First-principles data

Task: estimate the DD-r²SCAN result for Fe_La in hexagonal lanthana (spin magnetic moments of 4 and 3 μB in charge states -1 and -2, respectively) (remark: it has rearranged away from the named sites; one vibration describes it poorly; such values missed their lab check).
Answer: Huang–Rhys factor in charge state -1, starting from the geometry of charge state -2 44, energy of the effective phonon mode at charge -1, 1D configuration coordinate for the -1/-2 transition 39 meV and energy of the effective phonon mode at charge -2, 1D configuration coordinate for the -1/-2 transition 19 meV